Simulation summary

[r2SCAN+D3(BJ)] As4SeS in Pc: mean density of states in a window of roughly ±0.4 eV centred on E_F = 0.295 states/eV per atom
[PBEsol] Al₈C₃Sn₃ in C2/m, P = 2.5 GPa (remark: doubtful): mean density of states in a window of roughly ±0.4 eV centred on E_F = 0.256 states/eV per atom
[PBE] nickel indium antimonide Ni₄In₇Sb in R3m, -1.2% (0001) biaxial strain: mean density of states in a window of roughly ±0.4 eV centred on E_F = 0.440 states/eV per atom, energy difference ΔE with respect to the unstrained lattice = 2.345 meV/atom, average in-plane stress (σ_xx + σ_yy)/2 (tensile > 0) = -1.570 GPa
[PBE] tantalum aluminum carbide Ta₂Al₃C₄ in P6₃/mmc: mean density of states in a window of roughly ±0.4 eV centred on E_F = 0.136 states/eV per atom